Simulation summary

EtCpH adsorbed on Ni-terminated δ-Ni2Si(100) (axes b < a < c) (EtCpH: 1-ethylcyclopentadiene) was studied in detailed balance with unit sticking on rev-vdW-DF2 (remark: this method missed its lab check on binding energies), where its log10(k_des/s⁻¹) at 200 °C equals -4.5, its log10(k_des/s⁻¹) at 300 °C equals -0.5 and its log10(k_des/s⁻¹) at 400 °C equals 2.3.
Within detailed balance with unit sticking on rev-vdW-DF2, adsorbed BCl3 on Cu(111) (remark: this method missed its lab check on binding energies) is found to have a log10(k_des/s⁻¹) at 200 °C of 12.0, a log10(k_des/s⁻¹) at 300 °C of 12.6 and a log10(k_des/s⁻¹) at 400 °C of 13.0.
CH3NCH2 adsorbed on Mo/Si-terminated tetragonal MoSi2(110) was studied in detailed balance with unit sticking on RPBE//rev-vdW-DF2 (remark: the same calculation in rev-vdW-DF2 missed its lab check on binding energies), where its log10(k_des/s⁻¹) at 200 °C equals 8.0, its log10(k_des/s⁻¹) at 300 °C equals 9.8 and its log10(k_des/s⁻¹) at 400 °C equals 11.0.
Within detailed balance with unit sticking on r²SCAN+rVV10//rev-vdW-DF2, ring-closed CH2CH2CH2CH2CH2CH2 adsorbed on the silicon-terminated (110) face of Mo3Si (remark: the same calculation in rev-vdW-DF2 missed its lab check on binding energies) is found to have a log10(k_des/s⁻¹) at 200 °C of 10.0, a log10(k_des/s⁻¹) at 300 °C of 10.9 and a log10(k_des/s⁻¹) at 400 °C of 11.5.